Crystal & Space group & System & Method & Remark & Result \\
\hline
Nb3Rh & Pm-3n & Au substituting for Rh, 6.25% Au & v2-sregTM & - & electronic density of states near the Fermi level (within about 0.4 eV) 0.915 states/eV per atom \\
hexagonal MgZnIn & P-6m2 & (11-20) surface plane, film thickness 9.3 Å & r2SCAN+SOC & - & E$_{surf}$ 0.67 J m-2 \\
orthorhombic SrCaAuN & Cmcm & - & LDA & doubtful: it includes the strain energy of another functional's geometry & formation energy from the elements -0.90 eV per atom \\
tetragonal FeCo$_3$ & P4/nmm & neutral cobalt-site vacancy ($\mathrm{V_{Co}}$) (next to 9 Co and 5 Fe), 32-atom supercell, Fe-rich conditions & r2SCAN+rVV10 & - & ΔE$_f$ 1.93 eV \\